DFT results

According to ωB97M-V/SMD//B3LYP-D4 with no outer waters, aqueous [TaO(C2HO4)(C2O4)(H2O)2] (pentagonal bipyramidal, singlet, ligand bound by 4 carboxyl O, protonated at carboxyl O; ligand, in any protonation state: oxalate) has a lowest Wiberg bond order from Ta to the ligand's carboxyl O of 0.35, a highest Wiberg bond order from Ta to the ligand's carboxyl O of 0.56, a Wiberg bond order from Ta to oxo of 1.85, a lowest Wiberg bond order from Ta to water of 0.24 and a highest Wiberg bond order from Ta to water of 0.39.
According to HSE06 on r²SCAN geometries, an O atom (bonded to 2 In, 1 Ga and 1 Zn; 2.90 Å from the defect) at interstitial H (charge -1; as a hydroxyl; nearest metals Ga at 2.2 Å, In at 2.5 Å, Zn at 2.6 Å, Ga at 2.7 Å and Ga at 2.8 Å) in amorphous InGaZnO4 generated with a cooling rate of 3 K/ps (remark: such values missed their lab check; a learned potential made the glass; it may ionize in a larger cell; metals trap two of the electrons, and in HSE06 such forms are almost never as stable as charge +1; includes a lasting rearrangement of the glass) has a quadrupole coupling C_Q of ¹⁷O of 2.63 MHz.
At the HSE06 (relaxed in HSE06) level, N2 as a molecular interstitial in an amorphous oxide with cation composition Ga:Zn = 2:1 (cavity-adjacent site, molecular η¹-N2 when q = 0, terminal N not metal-coordinated, bound N at r(Zn–N) = 2.50 Å, E_C − E_F = 0, relative to N2(g)) (remark: a learned potential made the glass; not checked against measurements; without dispersion; one site in one model) shows a formation energy (charge 0) of 1.08 eV.
At the PBE0-D3(BJ)//ωB97X-D3(BJ) level, the Cr(PF3)2 + PF3 dissociation channel of the isolated Cr(PF3)3 molecule (remark: not checked against measurements; a ground state's spin is unsure) shows a bond dissociation energy at 0 K of 1.17 eV.
According to HSE06, a F-on-O substitution paired with a F-on-O substitution in alpha-quartz silica (P3221, no. 154) (charge +1, spin 1/2, about C1 symmetry, nucleus: Si with 2 O at 1.58 Å and 2 F at 1.59 to 1.86 Å, 2.84 Å from the atom with the most spin) (remark: this charge is never the stable one; the isotropic part lacks core polarization) has a principal ²⁹Si hyperfine value (smallest in size) of -124 MHz, a principal ²⁹Si hyperfine value (middle in size) of -125 MHz and a principal ²⁹Si hyperfine value (largest in size) of -167 MHz.
At the collision-limit rate theory on r²SCAN-D4//ωB97X-D3(BJ) level, the homogeneous gas-phase protolytic reaction between NiCl2 and N2H4 producing Ni(NH2NH)Cl and HCl (remark: the same calculation in ωB97M-V missed its lab check on rates; no saddle was found, and the real rate may be far lower; a ground state's spin is unsure; the pair may be trapped as a complex) shows a log10 of an upper bound on the rate constant in cm³ molecule⁻¹ s⁻¹ (100 °C, high-pressure limit) of -14.4, a log10 of an upper bound on the rate constant in cm³ molecule⁻¹ s⁻¹ (200 °C, high-pressure limit) of -13.1, a log10 of an upper bound on the rate constant in cm³ molecule⁻¹ s⁻¹ (300 °C, high-pressure limit) of -12.3 and a log10 of an upper bound on the rate constant in cm³ molecule⁻¹ s⁻¹ (400 °C, high-pressure limit) of -11.7.
At the ωB97M-V//ωB97X-D3(BJ) level, the gas-phase electron-impact dissociative ionization e + POBr3 → POBr2⁺ + Br + 2e (remark: not checked against measurements) shows a thermochemical threshold energy at 0 K of 11.36 eV.
According to PBEsol on r²SCAN geometries, one impact of a neutral 5 eV H atom on rearranged form of amorphous Si3N4 with NH2 and NH (incident along the normal, on a line that passes 1.12 Å from N 4.2 Å below the top and 0.41 Å from Si 5.2 Å below the top, slab at 0 K, at the moment of the greatest force on the projectile) (remark: not checked against measurements; one trajectory, not a mean; a learned potential made the glass) has a potential energy (relative to the slab at rest and the projectile far away) of 3.55 eV.